gallium arsenide (GaAs) in F-43m, #216, substitutional Be on the Ga site at the Ga-core 90° Shockley partial, Burgers vector 1/6⟨112⟩, line along ⟨110⟩, glide plane (111), core structure: glide set, with the double-period reconstruction, one defect per 16.0 Å of line by DFT-r2SCAN (remark: not checked against measurements; includes the potential of a charged line, which depends on the cell) => transition level above the bulk valence band (+1/-1, at the core) 0.64 eV